DFT results

Compound	Space group	Case	Theory	Density of electronic states g(E) within roughly 0.2 eV on either side of the Fermi level [states/eV per atom]
Al2GaCaAs (11-20)	P3m1	film 6.3 angstroms in thickness	DFT (LDA)	0.419
SnCuAg2 (100)	Pmn21	film 6.9 angstroms in thickness	DFT (LDA)	0.333